crystal; symmetry; system; method; result; experiment
hexagonal Y5Pt3; P63/mcm, #193; (0001) surface; r2SCAN meta-GGA; work function φ 2.9 eV; -
K3SbS3; P213; -; r2SCAN meta-GGA; compression modulus 18 GPa; -
tetragonal Li2HgBi; I4/mmm, #139; -; r2SCAN+rVV10; formation energy from the elements -0.4 eV/atom; -
cubic Ga4GeS4; Pa-3, #205; -; r2SCAN meta-GGA; mean atomic volume 21 Å^3/atom; -
tetragonal Zr4Si3Sb5; P-4m2, #115; -; r2SCAN meta-GGA; net magnetization 0.0 μB/atom; -
CoRu3; Cmmm; -; r2SCAN meta-GGA; compression modulus 277 GPa; -
orthorhombic Y3SbSe2; Immm, #71; -; derived from Eliashberg theory (on r2SCAN's linear response, with PBEsol's spin-orbit correction); thermodynamic critical field H_c at 0 K 6 mT; -
hexagonal HfZr2; P6/mmm, #191; (21-30) surface; r2SCAN meta-GGA; surface energy 2.1 J/m2; -
monoclinic Ca2Pd2Cd; C2/c, #15; (010) surface; r2SCAN meta-GGA; surface energy 0.9 J/m2; -
Sm2PdP2; P63/mmc; -; phonons alone in r2SCAN, at 300 K; electron MFP at 300 K from r²SCAN 6.0 nm; -
trigonal Cs2PtF6 (cesium hexafluoroplatinate(IV)); P-3m1, #164; -; r2SCAN+rVV10; compression modulus 31 GPa; -
orthorhombic CuSbS2 (copper antimony disulfide); Pnma, #62; -; HSE06+D3; computed bandgap energy 1.7 eV; optical gap = 1.5 eV (surface oxidised to antimony oxide, optical measurements)